compound; case; theory; remark; result
non-crystalline TiO₂ with 4.1 surface OH groups per square nanometer; "reaction O-H* + Ru(EtCp)2 → O-Ru(EtCp)* + EtCpH (Ru(EtCp)2 = bis(ethylcyclopentadienyl)ruthenium) at a full inhibitor layer of pyridine (bound by pyridine + H* → C5H6N*; 1.4 per nm²), 1.46 nm² slab cell, gas phase at 10 Pa"; transition-state theory on r²SCAN+rVV10; "not checked against measurements; one patch of a glass that a learned potential made; the reference layer relaxed to a lower form; with estimated vibrations"; "log10(k_des/s⁻¹) of the gaseous product at 250 °C 10.7; log10 of the reactive sticking coefficient at 250 °C -19.2"
gas-phase reaction Zr(MeCp)2Me(OMe) → Zr(MeCp)2Me + OMe; -; a collision-limit estimate on r²SCAN-D4//PBE0-D3(BJ); not checked against measurements; "log10 of an upper bound on the high-pressure rate constant in s⁻¹ at 200 °C -25.3; log10 of an upper bound on the high-pressure rate constant in s⁻¹ at 300 °C -17.5; log10 of an upper bound on the high-pressure rate constant in s⁻¹ at 400 °C -12.0"
wurtzite-type AlN(0001) layer contacted on both sides by grounded IrAl(110) electrodes; idealized single-domain stack with sharp interfaces, film of 8 cation planes, its in-plane lattice imposed on IrAl (CsCl prototype); r²SCAN+rVV10; not checked against measurements; "minimum in-plane principal strain applied to the electrode to match the film (positive for tension) 3.7 %; major principal strain imposed on the electrode to fit the film (positive in tension) 5.8 %"
non-crystalline In–Ga–Zn oxide with [In]:[Ga]:[Zn] = 2:1:2; "O atom (bonded to 3 In and 1 Zn; 3.04 Å from the defect) at an O vacancy (charge 0; the missing O was bonded to 3 In and 1 Ga; nearest metals Ga at 1.8 Å, In at 2.0 Å, In at 2.4 Å, In at 2.5 Å and Ga at 3.5 Å)"; r2SCAN; "not checked against measurements; a learned potential made the glass; with the core hole its sign may differ"; "initial-state O 1s core-level shift (CLS) from the mean O binding energy in the defect-free film 0.08 eV; initial-state ΔBE(O 1s) vs. the same atom without the defect -0.03 eV"
clean (110) surface of molybdenum; "reaction [C4H9O3P]H* + Hf(NMe2)4 → [C4H9O3P]Hf(NMe2)3* + HNMe2 (Hf(NMe2)4 = tetrakis(dimethylamido)hafnium) at a full inhibitor layer of butylphosphonic acid (bound by BuPO3H2 → PC4H10O3* + ½ H2; 5.9 per nm²), less one molecule per cell,, lateral cell area: 1.54 nm²"; rev-vdW-DF2//r²SCAN+rVV10; "not checked against measurements; a structure isn't fully relaxed; from a constrained structure, not a true saddle; the reference layer relaxed to a lower form"; "ETS − E(separated reactants) 3.80 eV; activation energy from the adsorbed state 4.29 eV"
non-crystalline In–Ga–Zn oxide with [In]:[Ga]:[Zn] = 1:3:2; "O atom (neighbours Ga at 1.81 Å (which has 4 O), Ga at 1.82 Å (3 O); 3.04 Å from the defect) at an O vacancy holding one H (charge 0; as H on metal; the missing O was bonded to 1 Ga and 3 Zn; nearest metals Zn at 1.4 Å, Ga at 1.8 Å, Ga at 3.2 Å, Zn at 3.4 Å and Ga at 3.6 Å)"; HSE06 on r²SCAN geometries; "a learned potential made the glass; this form is never the stable one in HSE06"; "s-like net spin within the atom's PAW radius 0.002 electrons; p spin population ρp inside the atom's PAW sphere 0.048 electrons"
Σ7 (21-30)[0001] symmetric tilt grain boundary in hcp Zr; -; PBEsol; "not checked against measurements; a lower structure may exist; the work of separation may be too high; may not be converged; may depend on the cell's size"; separation work 3.40 J m-2
OH-terminated α-cristobalite SiO₂(101) with 4.9 single Si-OH groups per nm²; band of the O-H stretch of weakly hydrogen-bonded OH bonded to Si (2 modes per cell) at the reacting site before the step O-HfCl3* + H2O → O-HfCl2(OH)* + HCl (earlier: HfCl4 binds at O-H and loses Cl as HCl), lateral cell size 1.6 nm²; rev-vdW-DF2; such values missed their lab check in r2SCAN+rVV10; intensity-weighted average harmonic wavenumber 3644 cm^-1